Simulation summary

According to rev-vdW-DF2//r2SCAN+rVV10, the reaction O-Mn(C5H5)* + N2H4 → O-Mn(NHNH2)* + CpH (co-reactant's ligand exchange; following O-H* + MnCp2 → O-Mn(C5H5)* + CpH; the grafted Mn is bonded to one O and one OH of the surface) on α-cristobalite SiO2(101) with 4.9 single silanols per nm² (1.63 nm² cell) (remark: not checked against measurements; the reference surface isn't in its lowest form) has an E_ads before reaction (negative = bound) of -0.94 eV and an E_rxn at the most stable site found (separated products vs. separated reactants) of 0.78 eV.

At the HSE06-D3(BJ)//r2SCAN+rVV10 with a ωB97M-V cluster correction level, the etch step (*Si)2SiBr2 + H2O(g) → (*Si)SiBr2(OH) + *SiH (H2O breaking the Si-Si back bond; once the site has reacted with 1 Br2) on Si(100)-(2×1):Br with one Br per dimer atom (computational cell spanning 1.18 nm² in the surface plane) (remark: not checked against measurements; includes the strain of a crowded layer; one ligand starts as a bridge to another atom) shows an adsorption energy E_ads before reaction (negative = exothermic) of -0.20 eV.

According to r2SCAN+rVV10, the reaction C2H2(g) → C2H2* (addition to dangling bonds; one C atom bonds to each site) at two top atoms that face each other across a trough (bare Ge and bare Ge) on otherwise H-passivated Ge(110) surface (cell cross-section 1.36 nm² parallel to the surface) (remark: not checked against measurements) has an E_ads before reaction (negative = bound) of -0.58 eV and a reaction energy ΔE, separated reactants → product of -2.73 eV.